Computed values

DFT (r2SCAN) run on LaCoSi2 (Cmcm), element: Co finished: mean screening shift of Co 2p3/2 = -0.12 eV